Ta4Cr3C7 [R3]
functional: hybrid DFT (HSE06)
DOS near EF (about ±0.4 eV): 0.112 states/eV per atom
spin polarization near EF: -54.45 %
Hill-averaged shear modulus GH: 214.2 GPa
Young's modulus (Voigt–Reuss–Hill average): 516.9 GPa
elastic constant C11: 567.6 GPa
elastic constant C12: 144.0 GPa

Hf₄Zr₃N₇ [C2/m, No. 12], V_{Hf} (q = 0) (site 2 of 2), 42 atoms per supercell, pure elements as reference
functional: SevenNet-0 (machine-learned potential)
E_form: 3.01 eV

BeTl₂GeTe₄ [I4̄2m, No. 121], In_{Be}, on 1 of 4 sublattice sites
functional: DFT (r2SCAN)
a: 8.584 Å
lattice parameter c: 6.777 Å
⟨dNN⟩ (dopant site, 4-fold coordination): 2.825 Å
lattice volume change on a per-atom basis: 2.180 %

Ti₄MnRh₃ [P4/mmm, No. 123]
functional: DFT (r2SCAN)
calculated electronic band gap: 0.00 eV

Zr₃CuAl₃Si₂ [P6̄2m, No. 189]
functional: PET-MAD-S 1.6 (machine-learned potential)
softest optical mode frequency at q = 0 (negative if unstable): -82.88 1/cm

Zr3Co4Ge4 [C2/m], Ni substituting for Co, 1 in 12
functional: DFT (LDA)
remark: doubtful: it includes the strain energy of another functional's geometry
substitution energy: -0.25 eV

CaGa2Sn [Pnma], (001) surface, 11.3 Å film
functional: DFT-PBEsol
remark: doubtful
DOS near EF (about ±0.2 eV): 0.429 states/eV per atom

Ta₅Mo [P3̄m1, No. 164]
functional: hybrid DFT (HSE06)
calculated electronic band gap: 0.00 eV

V₂MoSi [Ama2, No. 40], Vac_{Mo} (q = 0), 32 atoms/cell
functional: hybrid DFT (HSE06)
DOS near EF (about ±0.4 eV): 0.448 states/eV per atom

ZrNiSi₂ [Cmcm, No. 63]
functional: BLYP
DOS near EF (about ±0.4 eV): 0.252 states/eV per atom

CdMg2O3 [Cmc21]
functional: DFT-PBEsol
average volume per atom: 13.0 A^3/atom

CoTeO₃ [Pnma, No. 62]
functional: DFT-PBEsol
remark: not the ground state
bulk modulus K: 112 GPa

Zr₇TiN₈ [P4/mmm, No. 123], V_{N} (q = 0) (site 3 of 4), 32 atoms/cell
functional: r²SCAN+SOC
DOS near EF (about ±0.4 eV): 0.363 states/eV per atom

L21 TiPd₂In, Au_{Pd}, on 1 of 16 sublattice sites
functional: DFT-PBEsol
DOS near EF (about ±0.4 eV): 0.745 states/eV per atom

BaSrIr₄CuSb₃ [I2₁2₁2₁, No. 24]
functional: DFT (r2SCAN)
DOS near EF (about ±0.4 eV): 0.518 states/eV per atom
energy of mixing ΔE_mix (reference states: Sr₂Ir₄CuSb₃ and Ba₂Ir₄CuSb₃, both in space group P4̄m2): 1.427 meV atom⁻¹

MgCd₂S₃ (010) [Immm, No. 71], film thickness 10.7 Å
functional: hybrid DFT (HSE06)
mean NN distance: 2.623 Å
distance between the top and bottom atomic planes of the slab: 8.210 Å
shortest interatomic distance d_min: 2.504 Å

Ti₂NbCN₂ [I4/mmm, No. 139], Cᵢ (q = 0), 30 atoms per supercell, pure elements as reference
functional: DFT-PBEsol
E_form: 5.03 eV

SrCa2Au3 [P4/mmm]
functional: PET-MAD-S 1.6 (machine-learned potential)
Hill-averaged shear modulus GH: 22.28 GPa
Young's modulus (Voigt–Reuss–Hill average): 58.07 GPa
elastic constant C11: 76.73 GPa
elastic constant C12: 35.45 GPa
elastic constant C13: 34.98 GPa
elastic constant C33: 77.77 GPa

Sc₅Al₃N₈ [P4mm, No. 99], V_{Sc} (q = 0) (site 3 of 4), 32 atoms/cell
functional: optB88-vdW
remark: doubtful
total magnetization of the cell: 0.186 Bohr magnetons
largest on-site spin moment: 0.122 Bohr magnetons

VMo (101) [P4/nmm, No. 129], film thickness 10.9 Å
functional: DFT (r2SCAN)
work function Φ: 4.17 eV

CaHf3N4 [P63/mmc], neutral Ca vacancy, 48-atom cell, from the pure elements
functional: r²SCAN+SOC
remark: doubtful: it includes the strain energy of another functional's geometry
E_form: 1.82 eV

ScMo₂Al₄ (101) [I4/mmm, No. 139], film thickness 8.2 Å
functional: DFT (r2SCAN)
surface energy γ: 1.88 J m-2

Pt₄Cu₂Al₉ [P1̄, No. 2], V_{Al} (q = 0) (next to 6 Al and 5 Pt), 30 atoms per supercell, pure elements as reference
functional: r²SCAN+SOC
remark: doubtful: it includes the strain energy of another functional's geometry
E_form: 2.41 eV

MnAt₂ [C2/m, No. 12], Cuᵢ (q = 0), 36 atoms/cell
functional: DFT-PBEsol
remark: doubtful
total magnetization of the cell: 0.004 Bohr magnetons
largest on-site spin moment: 4.714 Bohr magnetons